Relaxed structures from a DFT study of these cases:
- the Σ3 (112)[1-10] symmetric tilt grain boundary in CsCl-type IrAl; pulled along its normal at 0 K with the lateral lattice held, 40-site bicrystal 4.2 Å across at its narrowest with boundaries 12 Å apart
- a perfect crystal of CsCl-type IrAl; pulled normal to (112) at 0 K with the lateral lattice held and no shear, in its smallest cell

They can include metastable forms, forms that only their symmetry keeps from distorting, and reference structures, such as a clean host or a free molecule. Many lattices were held, and may come from another functional. Learned potentials proposed many of the starting structures, and made any amorphous part.

A periodic cell (1 Al and 1 Ir atoms), relaxed in r2SCAN with the lattice held, which leaves a tensile stress of 34.2 GPa along z:
2
Lattice="0 -1.7287 3.3249 2.1172 1.7287 1.6624 -2.1172 1.7287 1.6624" pbc="T T T"
Ir 0 0 0
Al 0 0.864 3.325

A periodic cell (1 Al and 1 Ir atoms), relaxed in r2SCAN with the lattice held, which leaves a tensile stress of 35.1 GPa along z:
2
Lattice="0 -1.7287 3.1232 2.1172 1.7287 1.5616 -2.1172 1.7287 1.5616" pbc="T T T"
Ir 0 0 0
Al 0 0.864 3.123

A periodic cell (1 Al and 1 Ir atoms), relaxed in PBEsol with the lattice held, which leaves a tensile stress of 0.1 GPa along z:
2
Lattice="0 -1.7268 2.4421 2.1149 1.7268 1.221 -2.1149 1.7268 1.221" pbc="T T T"
Ir 0 0 0
Al 0 0.863 2.442

A periodic cell (1 Al and 1 Ir atoms), relaxed in PBEsol with the lattice held, which leaves a tensile stress of 10.6 GPa along z:
2
Lattice="0 -1.7268 2.5153 2.1149 1.7268 1.2577 -2.1149 1.7268 1.2577" pbc="T T T"
Ir 0 0 0
Al 0 0.863 2.515

A periodic cell (1 Al and 1 Ir atoms), relaxed in PBEsol with the lattice held, which leaves a tensile stress of 18.2 GPa along z:
2
Lattice="0 -1.7268 2.5886 2.1149 1.7268 1.2943 -2.1149 1.7268 1.2943" pbc="T T T"
Ir 0 0 0
Al 0 0.863 2.589

A periodic cell (1 Al and 1 Ir atoms), relaxed in PBEsol with the lattice held, which leaves a tensile stress of 24.0 GPa along z:
2
Lattice="0 -1.7268 2.6618 2.1149 1.7268 1.3309 -2.1149 1.7268 1.3309" pbc="T T T"
Ir 0 0 0
Al 0 0.863 2.662

A periodic cell (1 Al and 1 Ir atoms), relaxed in PBEsol with the lattice held, which leaves a tensile stress of 27.9 GPa along z:
2
Lattice="0 -1.7268 2.7351 2.1149 1.7268 1.3676 -2.1149 1.7268 1.3676" pbc="T T T"
Ir 0 0 0
Al 0 0.863 2.735

A periodic cell (1 Al and 1 Ir atoms), relaxed in PBEsol with the lattice held, which leaves a tensile stress of 30.4 GPa along z:
2
Lattice="0 -1.7268 2.8084 2.1149 1.7268 1.4042 -2.1149 1.7268 1.4042" pbc="T T T"
Ir 0 0 0
Al 0 0.863 2.808

A periodic cell (1 Al and 1 Ir atoms), relaxed in PBEsol with the lattice held, which leaves a tensile stress of 32.3 GPa along z:
2
Lattice="0 -1.7268 2.8816 2.1149 1.7268 1.4408 -2.1149 1.7268 1.4408" pbc="T T T"
Ir 0 0 0
Al 0 0.863 2.882

A periodic cell (1 Al and 1 Ir atoms), relaxed in PBEsol with the lattice held, which leaves a tensile stress of 33.5 GPa along z:
2
Lattice="0 -1.7268 2.9549 2.1149 1.7268 1.4774 -2.1149 1.7268 1.4774" pbc="T T T"
Ir 0 0 0
Al 0 0.863 2.955

A periodic cell (1 Al and 1 Ir atoms), relaxed in PBEsol with the lattice held, which leaves a tensile stress of 34.1 GPa along z:
2
Lattice="0 -1.7268 3.0282 2.1149 1.7268 1.5141 -2.1149 1.7268 1.5141" pbc="T T T"
Ir 0 0 0
Al 0 0.863 3.028

A periodic cell (1 Al and 1 Ir atoms), relaxed in PBEsol with the lattice held, which leaves a tensile stress of 34.4 GPa along z:
2
Lattice="0 -1.7268 3.1014 2.1149 1.7268 1.5507 -2.1149 1.7268 1.5507" pbc="T T T"
Ir 0 0 0
Al 0 0.863 3.101

A periodic cell (1 Al and 1 Ir atoms), relaxed in PBEsol with the lattice held, which leaves a tensile stress of 34.4 GPa along z:
2
Lattice="0 -1.7268 3.2479 2.1149 1.7268 1.624 -2.1149 1.7268 1.624" pbc="T T T"
Ir 0 0 0
Al 0 0.863 3.248

A periodic cell (1 Al and 1 Ir atoms), relaxed in PBEsol with the lattice held, which leaves a tensile stress of 34.2 GPa along z:
2
Lattice="0 -1.7268 3.3212 2.1149 1.7268 1.6606 -2.1149 1.7268 1.6606" pbc="T T T"
Ir 0 0 0
Al 0 0.863 3.321

A periodic cell (1 Al and 1 Ir atoms), relaxed in PBEsol with the lattice held, which leaves a tensile stress of 33.9 GPa along z:
2
Lattice="0 -1.7268 3.3945 2.1149 1.7268 1.6972 -2.1149 1.7268 1.6972" pbc="T T T"
Ir 0 0 0
Al 0 0.863 3.394

A periodic cell (1 Al and 1 Ir atoms), relaxed in PBEsol with the lattice held, which leaves a tensile stress of 34.4 GPa along z:
2
Lattice="0 -1.7268 3.2113 2.1149 1.7268 1.6057 -2.1149 1.7268 1.6057" pbc="T T T"
Ir 0 0 0
Al 0 0.863 3.211

A periodic cell (1 Al and 1 Ir atoms), relaxed in PBEsol with the lattice held, which leaves a tensile stress of 34.5 GPa along z:
2
Lattice="0 -1.7268 3.193 2.1149 1.7268 1.5965 -2.1149 1.7268 1.5965" pbc="T T T"
Ir 0 0 0
Al 0 0.863 3.193

A periodic cell (1 Al and 1 Ir atoms), relaxed in RPBE with the lattice held, which leaves a tensile stress of 0.1 GPa along z:
2
Lattice="0 -1.75 2.4748 2.1433 1.75 1.2374 -2.1433 1.75 1.2374" pbc="T T T"
Ir 0 0 0
Al 0 0.875 2.475

A periodic cell (1 Al and 1 Ir atoms), relaxed in RPBE with the lattice held, which leaves a tensile stress of 9.3 GPa along z:
2
Lattice="0 -1.75 2.5491 2.1433 1.75 1.2745 -2.1433 1.75 1.2745" pbc="T T T"
Ir 0 0 0
Al 0 0.875 2.549

A periodic cell (1 Al and 1 Ir atoms), relaxed in RPBE with the lattice held, which leaves a tensile stress of 16.0 GPa along z:
2
Lattice="0 -1.75 2.6233 2.1433 1.75 1.3117 -2.1433 1.75 1.3117" pbc="T T T"
Ir 0 0 0
Al 0 0.875 2.623

A periodic cell (1 Al and 1 Ir atoms), relaxed in RPBE with the lattice held, which leaves a tensile stress of 21.0 GPa along z:
2
Lattice="0 -1.75 2.6976 2.1433 1.75 1.3488 -2.1433 1.75 1.3488" pbc="T T T"
Ir 0 0 0
Al 0 0.875 2.698

A periodic cell (1 Al and 1 Ir atoms), relaxed in RPBE with the lattice held, which leaves a tensile stress of 24.3 GPa along z:
2
Lattice="0 -1.75 2.7718 2.1433 1.75 1.3859 -2.1433 1.75 1.3859" pbc="T T T"
Ir 0 0 0
Al 0 0.875 2.772

A periodic cell (1 Al and 1 Ir atoms), relaxed in RPBE with the lattice held, which leaves a tensile stress of 26.5 GPa along z:
2
Lattice="0 -1.75 2.846 2.1433 1.75 1.423 -2.1433 1.75 1.423" pbc="T T T"
Ir 0 0 0
Al 0 0.875 2.846

A periodic cell (1 Al and 1 Ir atoms), relaxed in RPBE with the lattice held, which leaves a tensile stress of 28.0 GPa along z:
2
Lattice="0 -1.75 2.9203 2.1433 1.75 1.4601 -2.1433 1.75 1.4601" pbc="T T T"
Ir 0 0 0
Al 0 0.875 2.92

A periodic cell (1 Al and 1 Ir atoms), relaxed in RPBE with the lattice held, which leaves a tensile stress of 29.0 GPa along z:
2
Lattice="0 -1.75 2.9945 2.1433 1.75 1.4973 -2.1433 1.75 1.4973" pbc="T T T"
Ir 0 0 0
Al 0 0.875 2.995

A periodic cell (1 Al and 1 Ir atoms), relaxed in RPBE with the lattice held, which leaves a tensile stress of 29.5 GPa along z:
2
Lattice="0 -1.75 3.0688 2.1433 1.75 1.5344 -2.1433 1.75 1.5344" pbc="T T T"
Ir 0 0 0
Al 0 0.875 3.069

A periodic cell (1 Al and 1 Ir atoms), relaxed in RPBE with the lattice held, which leaves a tensile stress of 29.7 GPa along z:
2
Lattice="0 -1.75 3.143 2.1433 1.75 1.5715 -2.1433 1.75 1.5715" pbc="T T T"
Ir 0 0 0
Al 0 0.875 3.143

A periodic cell (1 Al and 1 Ir atoms), relaxed in RPBE with the lattice held, which leaves a tensile stress of 29.5 GPa along z:
2
Lattice="0 -1.75 3.2915 2.1433 1.75 1.6458 -2.1433 1.75 1.6458" pbc="T T T"
Ir 0 0 0
Al 0 0.875 3.292

A periodic cell (1 Al and 1 Ir atoms), relaxed in RPBE with the lattice held, which leaves a tensile stress of 29.3 GPa along z:
2
Lattice="0 -1.75 3.3658 2.1433 1.75 1.6829 -2.1433 1.75 1.6829" pbc="T T T"
Ir 0 0 0
Al 0 0.875 3.366

A periodic cell (1 Al and 1 Ir atoms), relaxed in RPBE with the lattice held, which leaves a tensile stress of 29.7 GPa along z:
2
Lattice="0 -1.75 3.1987 2.1433 1.75 1.5994 -2.1433 1.75 1.5994" pbc="T T T"
Ir 0 0 0
Al 0 0.875 3.199
